Computed values

| compound | symmetry | method | result | observed |
|---|---|---|---|---|
| PbFCl-type LaSeF | P4/nmm | r2SCAN | cell volume per atom 20.6 Å^3/atom | - |
| orthorhombic SrCa2Rh | #63 | r2SCAN | α_sol (flat surface) 43 %; localised surface plasmon Q factor (−ε1/ε2) for 633 nm light 0.36; reflectance at 633 nm 56 %; light transmittance τv of a layer of thickness 10 nm under daylight illumination 38 %; polarization contrast in reflectance at 633 nm 6 points; ⟨ε2^inter⟩ (λ = 800–2500 nm) 26.2 | - |
| rhombohedral TlYTe2 | #166 | r2SCAN, of the electrons alone | birefringence Δn 0.098; refraction index 2.979 | - |
| tetragonal WSi2 | I4/mmm | phonons alone in r2SCAN, at 300 K | r2SCAN electron mean free path at room temperature 51.4 nm | - |
| Rb2MgH4 | Pnma | r2SCAN+rVV10 | ρ 2.38 g/cm3; signed distance to the hull of all other phases (positive above) 36 meV per atom; cohesive energy Ec 2.15 eV atom⁻¹ | - |
| orthorhombic tin dioxide | #62 | r2SCAN+rVV10 | formation energy -1.84 eV atom⁻¹ | SnO2 (P42/mnm): formation enthalpy = -577.6 kJ/mol (298 K) |
| tetragonal HfNbCN | #123 | PBE | formation energy -1.08 eV atom⁻¹ | - |
| tetragonal Cs2HgF4 | #139 | r2SCAN+rVV10 | magnetic moment per atom 0.00 μB per atom | - |
| KPdH2 | P4/mmm | PBEsol | smallest principal value of the phonon-limited resistivity tensor at room temperature 3.25 μΩ-cm; ρ_max/ρ_min over crystal directions 22.72; phonon contribution to the electrical resistivity at 77 K (Ziman formula) 0.35 μΩ-cm; temperature coefficient of resistivity (TCR) due to electron-phonon scattering at room temperature 0.62 % per K; Drude relaxation time at room temperature 37.7 fs; ħω_p (PBEsol) 5.22 eV | - |
| tetragonal K2SnTe5 | #140 | r2SCAN+rVV10 with independent particles and HSE06's gap | ion-clamped dielectric constant within the independent-particle approximation (IPA) 14.26; spread in the absorption edge across light polarizations 0.11 eV; theoretical maximum solar cell efficiency for a film 500 nm thick 27.0 %; absorption coefficient at 589 nm 45.63 per μm | - |
| monoclinic Li3(N3)Br2 | #5 | r2SCAN | ρ 2.44 g/cm3 | - |
| trigonal PbZrBr2 | #164 | r2SCAN+rVV10, from the optical spectrum | intraband plasma frequency 4.48 eV | - |